DFT results

A neutral N vacancy (next to 1 B) in Al3BN2P2 in P3m1 (32-atom cell, from the pure elements) was studied in vdW-DF-cx (remark: doubtful: it includes the strain energy of another functional's geometry), where its formation energy equals 4.92 eV.